Computed values

| compound | space group | system | method | remark | result |
|---|---|---|---|---|---|
| isolated system of one neutral boron atom and one neutral nitrogen atom | - | lowest electronic state found, classical scattering by the repulsive part of the potential, by centre-of-mass energy | scalar-relativistic CCSD(T) | not checked against measurements; less sure, as one determinant describes the pair poorly | σ_MT(E = 1000 eV) 0.175 Å²; σ_MT(E = 3000 eV) 0.0551 Å² |
| RuAl | Pm3̄m, cubic | argon trapped by the aluminum vacancy, Ar next to 7 Al and 7 Ru, one Ru atom moved from its own site to a site of Al | PBEsol on rescaled r2SCAN geometries | not checked against measurements; the small cell strains the interstitial, raising its energy; the lone vacancy reconstructs, with one Ru atom moved from its own site to a site of Al | E_b of interstitial Ar to the vacancy (no ZPE, E_b > 0 for attraction) 5.80 eV; zero-point-corrected vacancy binding energy E_bind of interstitial Ar (ZPE from r2SCAN, positive when binding is favorable) 5.82 eV |
| isolated Ta atom on a suspended pristine 1T-TiS₂ monolayer | - | - | HSE06+rVV10 on r2SCAN+rVV10 geometries | the same calculation in r2SCAN+rVV10 missed its lab check; a lower state that displaces an atom of the sheet isn't counted | E_b at the lowest-energy site, relative to the free atom (positive = bound) 7.23 eV |
| amorphous 1:3:6 indium-gallium-zinc oxide | - | O atom (bonded to 1 In, 1 Ga and 1 Zn; 3.95 Å from the defect) at an O vacancy (charge 0; the missing O was bonded to 1 Ga and 2 Zn; nearest metals Zn at 1.6 Å, Ga at 1.6 Å, Zn at 2.2 Å, Zn at 2.6 Å and Ga at 3.3 Å) | LAK on r2SCAN geometries | such values missed their lab check; a learned potential made the glass | ¹⁷O C_Q 4.99 MHz |
| C | Fd-3m | Mn migration by the interstitial mechanism, path: the lowest for long-range travel, charge +1 | DFT (PBEsol) | the same calculation in r2SCAN missed its lab check | lowest principal component of the activation elastic dipole tensor, transition state minus the orientation average of the ground state (positive if the crystal expands) -12.4 eV; intermediate principal component of the activation elastic dipole, saddle point minus orientation-averaged ground state (positive if it expands the crystal) 9.7 eV; largest principal value of the saddle-point elastic dipole tensor relative to the orientationally averaged ground-state dipole tensor (positive for lattice expansion) 13.3 eV |
| wurtzite GaN doped with 33.3% In on the cation sites | - | (0001) film at +2% biaxial strain, one quasi-random Ga32In16N48 cell | DFT (r2SCAN) | not checked against measurements | thickness-extensional coupling factor squared, k_t² 4.4 % |
| the aqueous cleavage of the Si-O bond of SiH(SiH3)2-OH (a cluster model of silicon) by HF | - | 3 further explicit waters, etchant at 1 mol/L, associative path | r2SCAN-D4/SMD//B3LYP-D4 | this method missed its lab check; in ωB97M-V/SMD it lies below a neighboring minimum, so is no barrier from that side | ΔG(separated reactants → TS1) for Si-F formation with 2 H transfers at 25 °C 50.4 kJ mol⁻¹; G_rel of the second TS (Si–O bond rupture with 2 H transfers, 25 °C, isolated reactants = 0) 51.8 kJ mol⁻¹ |
| InGaZnO₄ | P2/m, monoclinic | Se_O, Ga and Zn ordered in rows, charge +4, on the O site with 1 Ga at 1.94 Å and 3 In at 2.21 to 2.23 Å | DFT (r2SCAN) | such values missed their lab check | initial-state O 1s core-level binding energy shift relative to the pristine crystal for an atom 2.1 Å from the defect center 3.11 eV; initial-state O 1s core-level binding-energy shift relative to the perfect crystal (single atom 2.5 Å from the defect center, lower value of the 2 inequivalent sites at that distance) 1.81 eV; initial-state O 1s core-level shift (CLS, binding-energy scale) from pristine bulk for one atom in the shell 2.5 Å from the defect center, higher in value of the shell's 2 site classes 2.90 eV; initial-state O 1s core-level binding energy shift relative to the pristine crystal for an atom 2.8 Å from the defect center 1.36 eV; initial-state O 1s core-level binding energy shift relative to pristine bulk for an atom 3.1 Å from the defect center (3rd highest value among 3 inequivalent site types at that distance) 0.92 eV; initial-state O 1s core-level shift (ΔBE) from pristine bulk for one atom in the shell 3.1 Å from the defect center, ranked 2nd of the shell's 3 site classes by decreasing value 1.07 eV |